First-principles data

At the r²SCAN, from the Fermi surface level, W2CrB4 (space group Immm) shows a mean plasma frequency of 3.54 eV. According to r²SCAN, from the Fermi surface, tetragonal TiPtCu (space group I4mm) has a mean plasma frequency of 3.78 eV. According to r²SCAN, from the Fermi surface, NaGe6As6 (space group C2/m) has a mean plasma frequency of 2.50 eV. According to r²SCAN, from the Fermi surface, tetragonal Ba₃Sr₂Ge₃ (space group I4̄2m) has a mean plasma frequency of 1.76 eV.